Calculated properties

crystal & system & theory & length of the Hf–Br bond formed in the reaction, in the product geometry [Å] \\
\hline
hydroxylated monoclinic HfO2(-111) with terminal OH, bridging OH and H2O densities of 2.3, 2.3 and 2.3 nm⁻², respectively & etch step *Hf + *OH + HBr(g) → *Hf-Br + H2O(g) (HBr turning OH into H2O), surface unit cell of 1.31 nm² & r2SCAN+rVV10 & 2.77 \\